{"compound": "MoSi2", "space_group": "I4/mmm", "system": "C11b structure, in biaxial tension in (100), equal strains in the plane, free along its normal", "method": "DFT (r2SCAN)", "length of the most stretched Mo–Si bond at 0% biaxial strain [Å]": 2.621, "length of the most stretched Mo–Si bond at 0.8% biaxial strain [Å]": 2.644, "length of the most stretched Mo–Si bond at 2% biaxial strain [Å]": 2.679, "length of the most stretched Mo–Si bond at 4% biaxial strain [Å]": 2.740, "length of the most stretched Mo–Si bond at 6% biaxial strain [Å]": 2.805, "length of the most stretched Mo–Si bond at 8% biaxial strain [Å]": 2.872}